[DFT-PBEsol] AlNi [No. 221], random substitution of nickel by iridium, 2.8 defects per 100 lattice sites, i.e. 6% of the Ni sublattice: Fermi-level DOS per atom = 0.41 states/(eV atom)
[PBE0-D3(BJ) on r²SCAN+rVV10 geometries] amorphous silicon oxyfluoride (SiOF) whose F atomic fraction is 7% (represented by Si36F8O68), reaction Si-F + H2S → Si-SH + HF of one molecule with one Si-F bond, at one typical bond of length 1.58 Å, where the Si under attack is bound to F at 1.58 Å and three O at 1.60, 1.60 and 1.62 Å, and the departing F to 1 Si (remark: the glass is a bond-switching model): calculated supercell bandgap at the Γ point prior to insertion of the molecule = 8.46 eV, calculated HOMO–LUMO gap of the reactant-complex cell at Γ = 6.04 eV, calculated Eg(Γ) at the transition state = 7.66 eV, calculated supercell band gap at Γ in the product state = 6.72 eV
[rev-vdW-DF2//r²SCAN+rVV10] H2O2 adsorbate on a clean In0.5Ga0.5As(110) substrate, undissociated, 0.69 molecules/nm² (remark: the same calculation in r2SCAN+rVV10 missed its lab check; the alloy is an ordered stand-in; at best metastable, as a reacted form is lower in r2SCAN+rVV10): binding energy to the surface (negative if bound) = -0.75 eV
[ωB97M-V/SMD//B3LYP-D4] fifth transition state in the aqueous cleavage of the Si-N bond of Si(NH2)F2-NHSiH3 (a cluster model of silicon nitride) by H2PO4⁻, 3 further explicit waters, etchant at 1 mol/L, associative path; at this point: Si-N breaks: Si-N Wiberg bond order (bond to the leaving group) = 0.04, IAO partial charge of the central Si = 1.94 e, net atomic charge of the leaving N from IAO population analysis = -1.02 e
[PBEsol on r²SCAN geometries] NiSi2 [No. 225], vacancy-mediated migration of Sb, Si-site species + V_Si pair, chemical-potential range cut off by elemental precipitation or spontaneous vacancies, stability against other compounds not imposed (remark: the same calculation in r2SCAN missed its lab check; an upper bound; diffusion in real samples may be far faster): activation energy of diffusion with equilibrium vacancies, Ni-rich = 0.74 eV, activation energy of diffusion with equilibrium vacancies, Si-rich = 1.41 eV
[r²SCAN+rVV10] β-Si3N4(0001) with surface densities of 6.0 nm⁻² for NH2 and 6.0 nm⁻² for NH, band of the C-C stretch of CH3 bonded to C (mixed with the N-C stretch of CH3 bonded to N; the higher in wavenumber of 2 such; 2 modes per cell) at the reacting site before the step N-Hf(NH2)(NEtMe)2* + NH3 → N-Hf(NH2)2(NEtMe)* + HNEtMe (earlier: Hf(NEtMe)4 binds at N-H and loses NEtMe as HNEtMe, then NH3 replaces the grafted group's NEtMe with NH2, releasing HNEtMe), computational cell 1.5 nm² in area (remark: such values missed their lab check in r2SCAN+rVV10): lowest harmonic frequency in the band = 1047 1/cm, ν̃_harm of the band's highest-wavenumber component = 1065 1/cm
[DFT-r2SCAN] oxygen-vacancy–hydrogen complex near the interface of an amorphous La2O3 film on amorphous SiO2, 0.5 Å into the a-La2O3 from interface 1 (remark: one site in one model; a metastable level in HSE06; the glass itself may hold the carrier; the passivant doesn't stay bonded at the defect; a nearby site is lower; a lower state of another sort isn't counted; includes a wider rearrangement of the stack; an unsure charge correction; the same calculation in HSE06 missed its lab check): +3/+2 CTL referenced to the VBM of amorphous La2O3 = 0.92 eV
[DD-RSH-CAM] InAlP2 [P-4m2], Ca on Al's site: shortest Ca–P separation, defect charge 0 = 2.70 angstrom, off-center distance of the Ca dopant, charge state 0 = 0.29 angstrom, shortest Ca–P separation, defect charge -1 = 2.69 angstrom, off-center distance of the Ca dopant, charge state -1 = 0.02 angstrom
[DFT-HSE06] diamond-cubic Ge [No. 227], In–S complex (In_Ge–S_Ge), charge-state-specific ground-state geometry (remark: a charge isn't stable at this strain): Fermi level above EV at which the stable charge state changes between 0 and -1, for a hydrostatic volume change of +1.5% = 0.753 eV, thermodynamic transition level 0/-1 above the valence band edge for +2% biaxial strain on (001), in the most stable defect orientation = 0.543 eV, Fermi level above EV at which the stable charge state changes between 0 and -1, for the lowest-energy defect orientation at -1% strain under uniaxial stress along [110] = 0.655 eV, Fermi level above EV at which the stable charge state changes between 0 and -1, for the lowest-energy defect orientation at +1% strain under uniaxial stress along [110] = 0.673 eV
[r²SCAN+rVV10] bare Cu(111), N atom (bonded to 2 C and Ge; N-C 1.44 to 1.45 Å, N-Ge 1.82 Å; one of 2 alike) of intact adsorbed Ge(NMe2)4, coverage 1.14 per nm²: vertical position with respect to the top non-H surface atom prior to adsorption = 4.0 angstrom
[DFT-r2SCAN] Ti on Zr's site in amorphous Zr41Si11N48, mean over sites (remark: not checked against measurements; a learned potential made the glass; sites were chosen for an easy hop of the host's atom): binding energy of the solute–V_Zr pair at neighbouring sites (positive = bound) = -0.15 eV, vacancy-mediated migration barrier into an adjacent Zr vacancy = 1.77 eV, activation energy offset from zirconium self-diffusion by vacancy hopping (migration energy difference minus vacancy binding energy) = -0.05 eV
[binary-encounter-Bethe (BEB) theory on G0W0 levels//ωB97X-D3(BJ)] gaseous H2O, name: water (remark: not checked against measurements): total electron-impact ionization cross section at 15 eV = 0.128 Å², total electron-impact ionization cross section at 20 eV = 0.568 Å², total electron-impact ionization cross section at 30 eV = 1.35 Å², total electron-impact ionization cross section at 50 eV = 2.14 Å², total electron-impact ionization cross section at 70 eV = 2.42 Å², total electron-impact ionization cross section at 100 eV = 2.48 Å²
[RPBE] Ge→Rh substitution (Ge in place of Rh) at the Σ3 (112)[1-10] symmetric tilt GB in CsCl-structure RhAl, one segregated atom for every 0.87 nm² of boundary (remark: not checked against measurements): Rice-Wang strengthening energy per solute atom (positive = strengthening, negative = embrittling), solute in its most stable site on either fracture surface = -2.28 eV
[CCSD(T)//ωB97X-D3(BJ)] the gas-phase dissociative electron attachment e⁻ + AlMe2(NC4H8) → AlMe(NC4H8)⁻ + CH3, ligand: pyrrolidino (remark: not checked against measurements): minimum energy thermochemically required for the reaction at 0 K = 2.47 eV
[DFT-HSE06] corundum (Al2O3), Tc-on-Al substitution, charge +3, spin 1/2, about C1 symmetry, nucleus: Tc with 6 O at 1.76 to 1.97 Å, part of the defect and with the most spin: atomic spin population (Voronoi partitioning) = 0.761 electrons, l = 0 projected spin population in the atom's PAW sphere = 0.003 electrons, p-orbital spin population in the atom's PAW sphere = 0.003 electrons, atomic d spin population ρd (PAW sphere) = 0.752 electrons, f-electron spin density integrated over the atomic PAW sphere = 0.001 electrons
[r²SCAN on HSE06 geometries] ZrHfO4 [No. 7], La–Sc complex (La_Zr–Sc_Hf), polar orthorhombic phase, Hf and Zr in alternate (001) planes, charge -1, spin 1/2, about C1 symmetry, nucleus: O with 1 O at 2.09 Å, 1 Sc at 2.09 Å, 1 Zr at 2.09 Å and 1 La at 2.31 Å, with the most spin (remark: this charge is never the stable one; in a test radical the isotropic part was over 25% off the all-electron value): ¹⁷O A_iso = -85.9 MHz, anisotropic ¹⁷O hyperfine coupling constant b (A∥ = a + 2b) = -83.4 MHz
[r²SCAN+rVV10] clean TiN(100), surface Ti atom (bonded to H and 5 N, and to Si of the adsorbate; 0.1 Å below the adsorbate-free surface's top heavy atom) beside intact adsorbed SiH3, adsorbate coverage of 0.86 per nm²: bond length d(Ti-H) = 2.06 angstrom, minimum Ti–N bond length = 2.07 angstrom, longest Ti–N bond = 2.13 angstrom, titanium–silicon bond distance to the adsorbate = 3.03 angstrom
[HSE06 (partly with r²SCAN force constants) + T-matrix] wurtzite AlN [No. 186], Br-on-N substitution, in the q = +2 charge state (remark: not checked against measurements; the defect's scattering is probably a little low; a charged defect's resonance can depend on the cell's size): lowest resonant phonon-scattering frequency, sharp or broad, from the scattering phase shifts = 4.3 THz
[DD-PBE0 on HSE06 geometries] hexagonal BN, B on the N site, at the measured lattice, charge +1, spin 1/2, about C1 symmetry, nucleus: B with 2 N at 1.41 to 1.44 Å and 1 B at 1.83 Å, 1.83 Å from the atom with the most spin (remark: the state is in doubt): isotropic hyperfine parameter a for ¹¹B = 125 MHz, A_dip(¹¹B) (A∥ = A_iso + 2A_dip) = 17.2 MHz, CQ(¹¹B) = 3.63 MHz, atomic spin population (Voronoi partitioning) = 0.198 electrons
[PBEsol + Landauer transport] S at the Σ9 (114)[1-10] symmetric tilt grain boundary in fcc Rh, substituting for Rh, 0.82 solute atoms per nm² (remark: the same calculation in r2SCAN missed its lab check on pure metals' clean boundaries; may not be converged): additional specific resistance due to the solute = 0.049 fΩ m², resistance-area product = 0.467 fΩ m², mean reflection coefficient for electrons = 52.4 %, area-normalized Landauer conductance = 1.121 ×10¹⁵ S/m²
[r²SCAN molecular dynamics] m-HfO2(-111) surface, modified from bare by replacing O with 2 Cl (0.8 nm⁻²), recoil ejection of Hf from the surface, kick along the outward normal to the Hf atom, which has 5 Hf-O and 2 Hf-Cl bonds to the surface and lies 1.77 Å below the highest atom, 1.31 nm² cell at 0 K, one trajectory after a recoil of 25.53 eV, the departing fragment being the kicked atoms with any ligands that hung on them, less any that have broken away: maximum decelerating force on the outgoing fragment = 8.71 eV/Å, upward displacement of the departing fragment at the peak retarding force = 2.63 angstrom
[ωB97M-V//ωB97X-D3(BJ)] gas-phase reaction SiHCl2OCH3 + CH3OH → SiHCl(OCH3)2 + HCl (remark: this method missed its lab check on activation energies; part of the path wasn't followed, so the barrier may be higher): H(TS) − H(separated reactants) at 298 K on the singlet (S = 0) surface = 43.4 kJ mol⁻¹
[r²SCAN on r²SCAN+rVV10 geometries] Si(111), with one H on each top Si atom, C atom (in C3H7O; bonded to H, O and 2 C) of reacted acetone (turned into C3H7O (with H from the slab, on Si)), coverage 0.87 per nm² (remark: other products may be lower): Bader atomic charge q(C) in the electronic ground state = 0.54 e, final-state partial charge on C from Bader analysis, including the charge of the core hole = -0.58 e, number of electrons gained by the adsorbate on core-hole formation from Bader analysis, which overestimates the charge transfer = 0.17
[r²SCAN+rVV10] hydrogenated amorphous silicon carbonitride (a-SiCN:H, 21 at.% H, Si46N32C26H28 cell), reaction Si-H + HBr → Si-Br + H2 of one molecule with one Si-H bond, local environment of one typical 1.49 Å bond: 1 H, 1 N and 2 C around the attacked Si, 1 Si on the leaving H (remark: not checked against measurements; the glass is a bond-switching model; this glass's gap and easiest reactions may be those of defects): pre-reactive complex energy relative to the separated reactants (free molecule and empty glass) = 1.34 eV
[LAK on r²SCAN geometries] amorphous In-Ga oxide (In:Ga = 1:2), In atom (bonded to 6 O; to 5 O without the defect; 3.38 Å from the defect) at interstitial H (charge +1; as a hydroxyl; nearest metals Ga at 2.4 Å, In at 2.6 Å, Ga at 3.1 Å, Ga at 3.2 Å and In at 3.2 Å) (remark: such values missed their lab check, which had only other elements; a learned potential made the glass; includes a lasting rearrangement of the glass): nuclear quadrupole interaction constant C_Q(¹¹⁵In) = -158 MHz
[r²SCAN molecular dynamics] Mo(110), with half a layer of O in threefold hollows (2×1), one impact of a neutral 25 eV Ar atom, incident along the normal, aimed at a point 0.1 Å from the highest atom, which is O, on a line that passes 0.10 Å from O 1.1 Å above the top and 1.65 Å from Mo at the top, slab at 0 K (remark: one trajectory, not a mean): maximum depth d_max of Ar below the topmost host atom (negative above it) = -1.56 angstrom, distance of closest approach between the projectile and any Mo atom = 2.43 angstrom, distance of closest approach between the projectile and any O atom = 1.53 angstrom, highest recoil energy among the slab's molybdenum atoms = 7.43 eV, highest recoil energy among the slab's oxygen atoms = 14.13 eV
[DFT-r2SCAN] amorphous mixed oxide of indium, gallium and zinc in the atomic proportions 3:2:1, In atom (bonded to 5 O; 3.90 Å from the defect) at an O vacancy holding two H (charge +2; as one H on metal and a hydroxyl; the missing O was bonded to 3 In and 1 Ga; nearest metals In at 2.1 Å, In at 2.2 Å, Ga at 2.4 Å, In at 2.4 Å and Ga at 3.7 Å) (remark: such values missed their lab check, which had only other elements; a learned potential made the glass): nuclear quadrupole interaction constant C_Q(¹¹⁵In) = -85 MHz, quadrupolar asymmetry parameter ηQ = 0.75
[DFT-r2SCAN] amorphous indium-zinc oxide (5:1 In:Zn), O atom (bonded to 3 In and 1 Zn; 3.52 Å from the defect) at interstitial H (charge +1; as a hydroxyl; nearest metals Zn at 2.5 Å, In at 2.6 Å, In at 2.6 Å, In at 3.0 Å and Zn at 3.2 Å) (remark: such values missed their lab check; a learned potential made the glass): ¹⁷O QCC (C_Q) = -3.18 MHz, quadrupolar asymmetry parameter ηQ = 0.79
[DFT-r2SCAN] SnO2 (P42/mnm) doped on the Sn site at an atomic ratio V/(V+Sn) of 4.17% (1.1×10²¹ cm⁻³), periodic charge-neutral doping, pristine r2SCAN lattice constants, SOC not included (remark: not checked against measurements): mean energy of the third-lowest majority-spin V d level in the conduction band above the valence band edge = 4.87 eV, bottom of the third-lowest majority-spin V d level in the conduction band (above the valence band edge) = 4.49 eV, top of the third-lowest majority-spin V d level in the conduction band (above the valence band edge) = 5.31 eV, filling of the third-lowest conduction-band V d level (majority spin) = 0.0 %, share on V of the third-lowest majority-spin V d level in the conduction band = 47 %
[r²SCAN with HSE06 band edges] AlGa3P4 [No. 215], Mn-on-Al substitution, atomically ordered alloy (remark: such peaks were too low in GaN; this method missed its lab check on levels): luminescence band maximum for radiative capture of an electron by the defect with charge 0 = 1.36 eV
[DFT-HSE06] SiO2/Si(110) stack, Si atom (bonded to 1 F at 1.57 Å and 3 O at 1.58 to 1.61 Å; bonded to the added F; 4.3 Å into the amorphous SiO2 from the interface) at a Si dangling bond (backed by three O) with added F (charge 0; 4.6 Å into the amorphous SiO2 from the interface) in a stack (remark: one small model of the interface): Si IAO charge (ground state) = 1.92 e
[PBE0-D3(BJ)/SMD//B3LYP-D4 with 12 explicit outer waters] reaction [Cu(H2O)6]²⁺ + C5H8NO2⁻ ⇌ [Cu(C5H8NO2)(H2O)3]⁺ + 3 H2O in aqueous solution, ligand, in any protonation state: L-prolinate (remark: the same calculation in ωB97M-V/SMD missed its lab check; the method's mean absolute error on like measurements is 3.3 log units): binding constant expressed as log10 K at 25 °C = 15.0